Si: the Si(001) surface with 1 B, 1 Cl and 2 H added, structure c2870d by r2SCAN -> energy relative to the starting structure -4.87 eV